DFT results

α-Al2O3 in R-3c, interstitial Al, net spin 1 μB at charge +2 and 0 μB at charge +1
functional: HSE06
remark: one charge is never the lowest (negative U); such barriers missed their lab check, and real ones can be far lower
Marcus activation energy for electron capture by the defect in charge state +2: 0.00 eV

monoclinic Ga₂O₃, F-vacancy pair (F_O–v_Ga), with the Ga site 4-coordinated by O (⟨d⟩ = 1.84 Å) and the O site 3-coordinated by Ga (⟨d⟩ = 1.91 Å), net spin moment 2 μ_B at q = 0, 1 μ_B at q = -1
functional: HISS
remark: the host also self-traps holes; such barriers missed their lab check, and real ones can be far lower
Marcus-theory energy barrier to hole capture, initial charge -1: 0.01 eV